First-principles data

Formula	Case	Method	Remark	Result
amorphous SiO2 with 4.1 OH/nm²	reaction O-H* + RuCpEt(CO)2 → O-RuEt(CO)2* + CpH (RuCpEt(CO)2 = dicarbonyl(cyclopentadienyl)(ethyl)ruthenium) at a full inhibitor layer of bis(dimethylamino)dimethylsilane (bound by SiMe2(NMe2)2 + H* → SiC4H12N* + C2H7N; 2.1 per nm²), less one molecule per cell,, 10 Pa gas pressure, 1.45 nm² cell	transition-state theory on rev-vdW-DF2//r²SCAN+rVV10	not checked against measurements; one patch of a glass that a learned potential made; the reference layer relaxed to a lower form; the slab has a lower form; with estimated vibrations	base-10 logarithm of the per-site net rate in s⁻¹ at 150 °C, assuming no competing reactions -18.6; base-10 logarithm of the per-site net rate in s⁻¹ at 250 °C, assuming no competing reactions -15.4; base-10 logarithm of the per-site net rate in s⁻¹ at 350 °C, assuming no competing reactions -13.3
bare Cu(110)	reaction Ru(EtCp)2 → C14H17Ru* + H* (by C-H scission; Ru(EtCp)2 = bis(ethylcyclopentadienyl)ruthenium), 1.08 nm² cell, gas at 10 Pa	transition-state theory on rev-vdW-DF2//r²SCAN+rVV10	this method missed its lab check on sticking probabilities	lg(k_rev/s⁻¹), T = 250 °C 4.3; log10 of the fraction of impinging molecules that react at 250 °C -4.2
W(110) (clean surface)	reaction Hf(NMe2)4 → C8H23HfN4* + H* (by C-H scission; Hf(NMe2)4 = tetrakis(dimethylamido)hafnium) at a full inhibitor layer of CF3C2H4SH (bound by CF3C2H4SH → C3H4SF3* + ½ H2; 6.1 per nm²), less one molecule per cell,, supercell area of 1.48 nm²	optB88-vdW//r²SCAN+rVV10	not checked against measurements; the reference layer relaxed to a lower form	apparent activation energy relative to the separated reactants 1.68 eV; activation energy E_a referenced to the adsorbed state 2.51 eV; increase in TS energy caused by the inhibitor, relative to the uninhibited surface, each at its best site 4.60 eV; reaction energy from the separated reactants to the adsorbed products 0.01 eV
amorphous HfO2 with 6.7 OH per nm²	tetrakis(ethylmethylamido)hafnium adsorbed on a full inhibitor layer of ethanol (bound by EtOH + OH* → C2H5O* + H2O; 5.9 per nm²), 1.19 nm² cell	HSE06-D3(BJ)//r²SCAN+rVV10	not checked against measurements; crowded by its periodic images; one patch of a glass that a learned potential made	non-dissociative adsorption energy (negative if bound) -1.02 eV
O-terminated TiN(111) with 1 ML O on the sites of the next N layer and H on 1/3 of the O atoms	reaction O-H* + WCl5 → O-WCl4* + HCl, supercell area of 0.93 nm²	rev-vdW-DF2//r²SCAN+rVV10	r2SCAN+rVV10 missed its lab check on barriers; a lower path may exist; other bonds change too	apparent activation energy relative to the separated reactants -0.06 eV
Ru(0001) (clean surface)	reaction AlH3(NMe3) → AlH2(NMe3)* + H* (AlH3(NMe3) = trihydrido(trimethylamine)aluminium) at a full inhibitor layer of (dimethylamino)trimethylsilane (bound by SiMe3(NMe2) → SiC5H14N* + ½ H2; 1.9 per nm²), supercell area of 1.57 nm²	r²SCAN+rVV10	may include the layer's own decomposition; the inhibitors move aside, over an unknown barrier	transition-state Bader charge of the reacting Al atom 2.19 e
unpassivated a-Al2O3 slab without adsorbates	reaction Ru(EtCp)2 → Ru(EtCp)* + EtCp* (Ru(EtCp)2 = bis(ethylcyclopentadienyl)ruthenium) at a full inhibitor layer of aniline (bound by aniline → C6H6N* + H*; 2.7 per nm²), less one molecule per cell,, supercell area of 1.11 nm²	HSE06-D3(BJ)//r²SCAN+rVV10	not checked against measurements; an unconfirmed saddle; crowded by its periodic images; one patch of a glass that a learned potential made	activation energy E_a referenced to the adsorbed state 4.25 eV